Computed values

## diamond-structure Ge (Fd-3m) in which Te replaces 1.85% of the atoms (N_Te = 8.1×10²⁰ cm⁻³), periodic array of neutral dopants, at the undoped r2SCAN lattice, no spin-orbit coupling, conduction band edge taken at L
DFT (r2SCAN) results
remark: not checked against measurements
shift with doping of the lowest-lying state of the split conduction band minimum (CBM): -0.172 eV
spectral weight of the lowest level of the split conduction band edge: 87 %
change in energy on doping of the second-lowest level arising from the conduction band edge splitting: 0.383 eV
spectral weight of the second-lowest level of the split conduction band edge: 12 %

## 4H-SiC(000-1) with hydrogen surface termination, neutral As atom on Si's site, 0.98 nm² cell
r2SCAN+rVV10 results
remark: a state is metallic, and so sensitive to the k-mesh; a structure isn't fully relaxed
change in the cell's outward dipole (with As in the second atomic layer, from the slab with As in the sixth atomic layer): 0.42 e Å

## bare Cu(111), reaction [C8H17S]* + HfCl4 → Cl* + [C8H17S]HfCl3 at a full inhibitor layer of 1-octanethiol (bound by OctSH → C8H17S* + ½ H2; 6.1 per nm²), 1.48 nm² cell
optB88-vdW//r2SCAN+rVV10 results
remark: not checked against measurements; from a constrained structure, not a true saddle
saddle-point energy relative to the isolated reactants: 3.51 eV
energy barrier with respect to the adsorbed state: 3.96 eV

## anatase TiO2 with 5 Ge for Ti in 8 formula units, one quasi-random cell, stress-free, space group P2, the ideal anatase cell's axes a ≤ b
DFT (PBEsol) results
remark: the same calculation in r2SCAN+rVV10 missed its lab check
soft-mode frequency (E ∥ a): 295 cm^-1
soft-mode wavenumber along b: 295 cm^-1
ω_soft (E ∥ c): 320 cm^-1
a-axis soft-mode contribution normalized to the a-axis ionic dielectric constant: 0.30
b-axis soft-mode contribution normalized to the b-axis ionic dielectric constant: 0.30
relative contribution of the soft mode to the lattice dielectric constant along c: 0.11

## InAs (F-43m), interstitial He at the antiphase boundary on (110), after sliding sideways from the ideal structure, charge 0
DFT (r2SCAN) results
net atomic charge of He from Bader analysis, lowest-energy site in the fault: -0.07 e
nearest-neighbor distance of He at the most stable fault site: 2.661 Å
Q_Bader(He), far from the fault: -0.07 e
shortest bond length of He in the bulk-like region away from the fault: 2.682 Å
defect relaxation volume away from the fault, in the bulk-like region: 3.7 Å³

## polar dissociation of an isolated SiFCl molecule to SiF⁺ and Cl⁻ by electron impact
r2SCAN-D4//ωB97X-D3(BJ) results
remark: not checked against measurements
0 K thermochemical threshold energy: 8.65 eV

## fluorine substituting for oxygen in amorphous Ga2O3, at an O site originally bonded to Ga at 1.86 Å, Ga at 1.86 Å, Ga at 1.89 Å, Fermi level at the conduction band minimum, against ½F2 and ½O2
hybrid DFT (HSE06) results
remark: a learned potential made the glass; not checked against measurements; one site in one model; may include the glass's own relaxation
defect formation energy E^f[X^q] for q = +1: 0.75 eV
defect formation energy E^f[X^q] for q = -1: 0.66 eV

## first intermediate in the aqueous cleavage of the B-N bond of B(OH)2-NHBH2 (a cluster model of boron nitride) by HF2⁻, 3 further explicit waters, etchant at 1 mol/L, associative path; at this point: adduct
ωB97M-V/SMD//B3LYP-D4 results
WBI(B–N_leaving): 0.79
q_IAO(central B): 0.90 e
leaving N atom charge (IAO): -0.81 e
Wiberg bond index of the newly formed B–F bond: 0.64